Simulation summary

Within r²SCAN, the (110) surface of Er3Pt (space group Pnma) is found to have a surface energy σ of 1.2 J m-2.

Within r²SCAN, pyrochlore Mn2Sc2O7(111) surface (remark: may be polar) is found to have a surface energy σ of 1.6 J m-2.